## Hf3SiC in Cmcm, (130) surface
r²SCAN results
surface energy γ: 1.93 J/m²

## perovskite NbCaO3 (101)
GGA-PBEsol results
surface energy γ: 1.29 J/m²

## AlCu2BS4 (102) in I-4
r²SCAN results
surface energy γ: 0.59 J/m²

## Sn6Mn6Tm (10-11) in P6/mmm
r²SCAN results
surface energy γ: 0.94 J/m²

## Ga2PbO4 (011) in Ama2
r2SCAN+rVV10 results
remark: may be polar
surface energy γ: 1.20 J/m²

## Mn2Pd4AlSn in R-3m, (01-15) surface
r²SCAN results
surface energy γ: 1.37 J/m²

## beta-Si3N4 in P63/m, (11-20) surface
r2SCAN+rVV10 results
surface energy γ: 2.36 J/m²
experiment: Si3N4 (phase not stated): mean surface energy = 1.8 J/m² (powder, clean, not oxidised)

## Sn2Au2Ba (111) in P4/nmm
r²SCAN results
surface energy γ: 0.68 J/m²